Calculations on a neutral Ga-on-Mg antisite in Mg2AgGa8 [P4/mmm] (33-atom cell) with PBEsol yield an average DOS within approximately ±0.4 eV of the Fermi level of 0.379 states/eV per atom.
Calculations on a Zr dopant on a Nb site in CrTa2NbC4 [No. 160] (1/4 substitution) with r2SCAN+rVV10 yield an average DOS within approximately ±0.4 eV of the Fermi level of 0.298 states/eV per atom, a spin polarisation near the Fermi level of 2.32 %, a total magnetic moment per cell of 9.107 Bohr magnetons and a maximum local spin moment of 2.283 Bohr magnetons.
With N12, we obtain for a Nb dopant on a Ta site (site 3 of 5) in Ta5Ti3C8 [No. 160] (6.67% Nb-doped) an average DOS within approximately ±0.4 eV of the Fermi level of 0.300 states/eV per atom.
Calculations on neutral antisite Se on the Ge sublattice in Cu2HgGeSe2Te2 [No. 42] (32 atoms per supercell) with PBEsol yield an average DOS within approximately ±0.4 eV of the Fermi level of 0.205 states/eV per atom.
Calculations on a Sn dopant on an Au site in TiAu4 [No. 12] (1/24 substitution) with HISS yield an average DOS within approximately ±0.4 eV of the Fermi level of 0.379 states/eV per atom.
Calculations on a Hg dopant on an Au site in AuAg3 [No. 62] (1/8 substitution) with rMS-RPBEl yield an average DOS within approximately ±0.4 eV of the Fermi level of 0.258 states/eV per atom.
With MS-PBEl, we obtain for the neutral Nb self-interstitial in Nb2F5 [No. 229] (42 atoms per supercell) (remark: doubtful: the average over energy may be far from the value at the Fermi level itself, and can even change the other way) an average DOS within approximately ±0.4 eV of the Fermi level of 0.127 states/eV per atom.
Calculations on a neutral Ca vacancy in Ca2Au4AgGa3 [P-4m2] (30-atom cell) with HSE06 (remark: doubtful) yield an average DOS within approximately ±0.4 eV of the Fermi level of 0.334 states/eV per atom.
With HSE06, we obtain for a P dopant on a Se site (site 4 of 4) in TiMoSe2Te2 [No. 156] (1/12 substitution) an average DOS within approximately ±0.4 eV of the Fermi level of 0.249 states/eV per atom.
Calculations on a Sr dopant on a Ba site (3-fold site) in Ba4O3 [No. 166] (1/16 substitution) with vdW-DF2 yield an average DOS within approximately ±0.4 eV of the Fermi level of 0.479 states/eV per atom.
With PBEsol, we obtain for a neutral Ni vacancy (next to 6 Al and 4 Ni) in CaNi5Al7 [No. 44] (26 atoms per supercell) an average DOS within approximately ±0.4 eV of the Fermi level of 0.485 states/eV per atom.
Calculations on a N dopant on a S site (site 3 of 3) in Sc8Se3S4 [No. 12] (1/8 substitution) with HSEsol yield an average DOS within approximately ±0.4 eV of the Fermi level of 0.341 states/eV per atom.